First-principles data

trigonal C3Si (space group P3m1), sheared by +1.2% between the [0001] and [1-100] axes
functional: GFN1-xTB (tight binding)
strain energy: 0.683 meV/atom
τ: 2.180 GPa

CoPdGe2 (space group P21), -3% biaxial strain in the (001) plane, other dimensions held
functional: PBEsol
density of states within about 0.2 eV of the Fermi energy: 0.506 states/eV per atom
strain energy: 27.51 meV/atom
average in-plane normal stress (+ tensile, − compressive): -11.67 GPa

rhombohedral ordered Sn0.4Ge0.6Se0.6Te0.4 (space group R3m), uniaxially strained by +1.2% along [010]
functional: PBE
average volume per atom: 27.8 Å^3/atom

CoNiSnSi (space group P4mm), -1% biaxial strain in the (001) plane
functional: PBE
remark: doubtful
density of states within about 0.2 eV of the Fermi energy: 0.641 states/eV per atom